DFT results

formula	system	method	remark	Si-H bond length, charge state 0 [angstrom]	harmonic Si-H stretch frequency at charge 0 [cm⁻¹]	Si-H stretch wavenumber with anharmonic correction, charge 0 [cm⁻¹]	harmonic Si-D stretch wavenumber at charge state 0 [cm⁻¹]	anharmonic fundamental Si–²H stretch wavenumber, charge state 0 [cm⁻¹]
N on Si's site with added H near the interface of pseudomorphic Si0.75Ge0.25 on Si(001)	d_int = 3.1 Å (in Si0.75Ge0.25, from interface #1)	r2SCAN	one site in one model; this method missed its lab check	1.472	2273	2184	1635	1590
O vacancy with added H and F near the interface of HfO2/SiO2 on Si(001)	0.1 Å into amorphous SiO2 from interface 1, the upper Si(001) face against SiO2	r2SCAN	one site in one model; this method missed its lab check	1.489	2145	2062	1543	1500